Simulation summary

vanadium molybdenum oxide V2MoO7 in Cm / r2SCAN+U+rVV10 (remark: the magnetic order is undecided) / maximum local moment m_max: 1.09 μ_B / Fermi-level spin polarization magnitude: 0.00 %